DFT results

When tetragonal Ga₂Pd₉Hf (P4/mmm, No. 123) is calculated with DFT-PBEsol, the incompressibility is 191 GPa.